Calculated properties

At the MACE-MPA-0 (machine-learned potential) level, tetragonal Ag2GeMoN4 in I-4 shows a formation enthalpy of 0.21 eV atom⁻¹.
At the AM05 level, tetragonal Cl2F2PbRb2 in I4/mmm (remark: doubtful: it includes the strain energy of another functional's geometry) shows a formation enthalpy of -2.08 eV atom⁻¹.
According to BEEF-vdW, orthorhombic GeOPb3 in Imma has a formation enthalpy of -0.25 eV atom⁻¹.
According to HSE06, PbNbO3 in Pm-3m has a formation enthalpy of -1.96 eV atom⁻¹.
According to r²SCAN, orthorhombic ordered In0.75Ga0.25As0.5P0.5 in Pmm2 has a formation enthalpy of -0.39 eV atom⁻¹.
At the revTPSS level, orthorhombic CGe3Si2 in Imm2 (remark: doubtful: it includes the strain energy of another functional's geometry) shows a formation enthalpy of 0.30 eV atom⁻¹.
At the PBEsol level, rhombohedral ordered Sn0.125Si0.375Ge0.5 in R3m shows a formation enthalpy of 0.06 eV atom⁻¹.
According to PET-OMat-S (machine-learned potential), cubic Cu4PdZr in F-43m has a formation enthalpy of -0.31 eV atom⁻¹.
At the r²SCAN level, rhombohedral GeNb3Ta2 in R-3m shows a formation enthalpy of -0.03 eV atom⁻¹.
According to optB88-vdW, trigonal MoNbSe2Te2 in P3m1 has a formation enthalpy of -0.53 eV atom⁻¹.
According to r²SCAN, trigonal CuS2Sc in P3m1 has a formation enthalpy of -1.52 eV atom⁻¹.
At the r²SCAN level, triclinic F4SSe3Zn4 in P1 shows a formation enthalpy of -1.46 eV atom⁻¹.
At the optB88-vdW level, CdGa4Bi4Te in R3m shows a formation enthalpy of -0.06 eV atom⁻¹.
According to r²SCAN, Ga2Al5As5P2 in R3m has a formation enthalpy of -0.60 eV atom⁻¹.
At the HSE06 level, hexagonal ordered CaAg4Zn0.5Hg0.5 in P-6m2 shows a formation enthalpy of -0.17 eV atom⁻¹.
According to HSE06, Ga5AlSb5As in P3m1 has a formation enthalpy of -0.28 eV atom⁻¹.
At the r²SCAN+SOC level, NbZn in P4/mmm shows a formation enthalpy of -0.12 eV atom⁻¹.
At the PBEsol level, orthorhombic ordered GaP0.25As0.75 in Pmm2 shows a formation enthalpy of -0.34 eV atom⁻¹.
According to PBEsol, orthorhombic BaMg2S3 in Immm has a formation enthalpy of -1.68 eV atom⁻¹.
According to PET-OMAD-S (machine-learned potential), Pb4CGe3 in P3m1 has a formation enthalpy of 0.60 eV atom⁻¹.
At the LDA level, cubic In5Mg3Pd4 in P-43m shows a formation enthalpy of -0.46 eV atom⁻¹.
According to PET-OMat-S (machine-learned potential), In2Al3P5 in R3m has a formation enthalpy of -0.44 eV atom⁻¹.
At the MS-B86bl level, orthorhombic Ag2AlSr2 in Immm shows a formation enthalpy of -0.28 eV atom⁻¹.
According to MS2, tetragonal AgGaPd2 in I4/mmm (remark: doubtful: it includes the strain energy of another functional's geometry) has a formation enthalpy of -0.43 eV atom⁻¹.